RuTa2B2 [P4/mnc, #128] by r²SCAN → colour CIELAB (L*) 77, colour CIELAB (a*) 0.00, colour CIELAB (b*) 2, colour CIELAB (C*) 2
Cs3Pa2Se5F2 [I4/mmm] by HSE06 → calculated band gap 1.50 eV
PtK2 [Fm-3m, #225] by r²SCAN → elastic constant (C11) 30.0 GPa, elastic constant (C12) 10.5 GPa, elastic constant (C44) 6.7 GPa
CuSbOSe [Aem2] by r²SCAN → energy of formation -0.64 eV/atom
La4SiSe2S [P2/m, #10] by r2SCAN+rVV10 → band centre from the Fermi level (filled shells, Se 4p) -4.08 eV, electrons per atom (filled shells, S 3p) 4.6, band centre from the Fermi level (filled shells, S 3p) -4.42 eV
AuSc3N [R-3c, #167] by r²SCAN → mean Bader basin volume (Sc) 11.0 Å³, mean Bader basin volume (Au) 36.6 Å³, mean Bader basin volume (N) 14.4 Å³
K3SnCl6 [R-3] by r2SCAN+rVV10 → energy of formation -1.86 eV/atom
RbCH4 [Pnma] by r2SCAN+rVV10 → interband ε2 (3 eV) 0.13, interband ε2 (5 eV) 0.13